* Sc3TiN4 (space group Cmmm): OFR2 DOS near EF (about ±0.4 eV) 0.193 states/eV per atom
* Ru8SeCl19Br4 (space group Amm2): r2SCAN+D3(BJ) DOS near EF (about ±0.4 eV) 0.670 states/eV per atom